Calculated properties

Calculations on an isolated sheet of Se2Ta [C2/m] (2 ML) with r²SCAN yield a DOS near E_F (about ±0.2 eV) of 0.449 states/eV per atom.